First-principles data

Crystal & Symmetry & System & Functional & Remark & Result \\
\hline
AlPt2Mn & - & (110)-cut slab, around 12 angstroms thick, outermost aluminum swapped out for gallium & DFT-r2SCAN & - & electronic density of states near the Fermi level (within about 0.2 eV) 0.333 states/eV per atom; spin polarisation near the Fermi level -6.62 %; largest local magnetic moment (spin contribution) 4.470 Bohr magnetons \\
In3Ir2Sc3 & P-62m, #189 & (10-10) slab, 19.2 Å thick film & HISS & doubtful & electronic density of states near the Fermi level (within about 0.2 eV) 0.452 states/eV per atom \\
Bi3Sn2Au4 & C2/m, #12 & (110) slab, 7.9 Å thick film & DFT-r2SCAN & - & electronic density of states near the Fermi level (within about 0.2 eV) 0.332 states/eV per atom \\
Zn3Ni2Pd & P4/mmm, #123 & (110) slab, 3.9 Å thick film & GAM & doubtful & electronic density of states near the Fermi level (within about 0.2 eV) 0.482 states/eV per atom \\
BiTaTi2 & - & (110)-cut slab, around 12 angstroms thick, outermost bismuth swapped out for antimony & DFT (LDA) & - & electronic density of states near the Fermi level (within about 0.2 eV) 0.868 states/eV per atom \\
bct Sn & I4/mmm, #139 & - & optB86b-vdW & - & electronic density of states near the Fermi level (within about 0.2 eV) 0.528 states/eV per atom; average vF 15.20 10⁵ m/s \\
Ir2Ti2Ca & I4/mmm, #139 & (100) slab, 6.3 Å thick film & DFT-PBEsol & - & electronic density of states near the Fermi level (within about 0.2 eV) 1.042 states/eV per atom \\
NbIr & P4/mmm & (101) surface, 4.6 Å film & DFT-HSE06 & doubtful: the cells may differ in a second way, such as a distortion that only some of them made, so their differences needn't come from the stated change & electronic density of states near the Fermi level (within about 0.2 eV) 0.679 states/eV per atom \\
CaPt2Ga2 & P4/nmm & - & r2SCAN+rVV10 & - & electronic density of states near the Fermi level (within about 0.2 eV) 0.414 states/eV per atom \\
Ga2Mn2Sc2C & C2/m, #12 & (100) slab, 8.7 Å thick film & DFT-PBEsol & doubtful & electronic density of states near the Fermi level (within about 0.2 eV) 0.723 states/eV per atom; spin polarisation near the Fermi level 4.13 %; largest local magnetic moment (spin contribution) 2.669 Bohr magnetons \\
Ga2Au4Y3 & C2/m, #12 & - & DFT-HSE06 & - & electronic density of states near the Fermi level (within about 0.2 eV) 0.403 states/eV per atom \\
Ni3Pd4Co & P3m1, #156 & (11-20) slab, 6.6 Å thick film & DFT-PBEsol & - & electronic density of states near the Fermi level (within about 0.2 eV) 1.548 states/eV per atom; spin polarisation near the Fermi level -51.20 %; largest local magnetic moment (spin contribution) 2.016 Bohr magnetons \\
AlIrLu & P-62m, #189 & - & vdW-DF-C09 & - & electronic density of states near the Fermi level (within about 0.2 eV) 0.612 states/eV per atom \\
ZnAuGe & F-43m, #216 & (110) slab, 6.4 Å thick film & optPBE-vdW & - & electronic density of states near the Fermi level (within about 0.2 eV) 0.330 states/eV per atom \\
ZnZrSc2 & P4/mmm, #123 & (110) slab, 6.8 Å thick film & DFT-PBEsol & - & electronic density of states near the Fermi level (within about 0.2 eV) 1.503 states/eV per atom \\
Cr2ScYO8 & I-4m2, #119 & (100) slab, 10.4 Å thick film & DFT-PBEsol & - & electronic density of states near the Fermi level (within about 0.2 eV) 0.601 states/eV per atom; spin polarisation near the Fermi level 98.75 %; largest local magnetic moment (spin contribution) 1.076 Bohr magnetons \\
AlAuNiHf & P-3m1, #164 & (10-10) slab, 7.3 Å thick film & TM & - & electronic density of states near the Fermi level (within about 0.2 eV) 0.670 states/eV per atom \\
Rb2AgNiF6 & Fm-3m & (110) surface, 11.9 Å film & optB88-vdW & - & electronic density of states near the Fermi level (within about 0.2 eV) 0.135 states/eV per atom; spin polarisation near the Fermi level 99.99 %; largest local magnetic moment (spin contribution) 0.990 Bohr magnetons \\
Co2Ir2Ru & - & (0001)-cut slab, around 10 Å in thickness, indices relative to the ordered structure's axes & DFT-r2SCAN & doubtful: the cell isn't fully relaxed & electronic density of states near the Fermi level (within about 0.2 eV) 1.178 states/eV per atom; spin polarisation near the Fermi level -3.20 %; largest local magnetic moment (spin contribution) 2.188 Bohr magnetons \\
Rh2CsAs2 & I4/mmm, #139 & (101) slab, 7.7 Å thick film & SCAN+rVV10 & - & electronic density of states near the Fermi level (within about 0.2 eV) 0.700 states/eV per atom \\
Sb4Se3Te3 & Immm, #71 & - & DFT (LDA) & - & electronic density of states near the Fermi level (within about 0.2 eV) 0.592 states/eV per atom \\
MgSc3Pd2 & P4/mmm & (110) surface, 11.9 Å film & DFT-HSE06 & - & electronic density of states near the Fermi level (within about 0.2 eV) 0.641 states/eV per atom \\
ZrNi2Si & - & (10-10) film, about 10 Å thick (on the ordered crystal's own axes), with Pt for the outermost Ni & DFT-PBEsol & - & electronic density of states near the Fermi level (within about 0.2 eV) 0.681 states/eV per atom \\
Ga2Mg & I4/mmm, #139 & (110) slab, 4.3 Å thick film & DFT-HSE06 & doubtful & electronic density of states near the Fermi level (within about 0.2 eV) 0.430 states/eV per atom \\